Calculated properties

B3LYP-D4/C-PCM with no outer waters gives Ti(C2H5NO2)(OH)(H2O)4²⁺ (aq) (octahedral, doublet, ligand bound by 1 carboxyl O, protonated at amine N; ligand, in any protonation state: glycinate) a maximum harmonic vibrational wavenumber of 3827 cm⁻¹. B3LYP-D4/C-PCM with no outer waters gives [La(C6H4O2)2(H2O)5]− in water (distorted capped square antiprismatic, singlet, ligand bound by 4 phenolic O; ligand, in any protonation state: catecholate) a maximum harmonic vibrational wavenumber of 3816 cm⁻¹. B3LYP-D4/C-PCM with no outer waters gives aqueous-phase [Y(C6H4O2)(OH)(H2O)5] (dodecahedral, singlet, ligand bound by 2 phenolic O; ligand, in any protonation state: catecholate) a maximum harmonic vibrational wavenumber of 3839 cm⁻¹. B3LYP-D4/C-PCM with no outer waters predicts that [ScF3(OH)(H2O)2]− in water (distorted octahedron, spin multiplicity 1) has a maximum harmonic vibrational wavenumber of 3842 cm⁻¹.